Gd2Mo2O7 (C2/m, no. 12); CHGNet 0.3.0 (machine-learned potential) (remark: without LO-TO splitting); highest zone-center phonon 608 cm⁻¹
ordered Ta0.5Nb0.5W3 (P4/mmm, no. 123); PET-OMat-S (machine-learned potential) (remark: without LO-TO splitting); highest zone-center phonon 249 cm⁻¹
Y3TaSe7 (Cmcm, no. 63); MACE-MPA-0 (machine-learned potential) (remark: without LO-TO splitting); highest zone-center phonon 242 cm⁻¹
MgHg2Be2S5 (I-4m2, no. 119); GGA-PBEsol (remark: without LO-TO splitting); highest zone-center phonon 550 cm⁻¹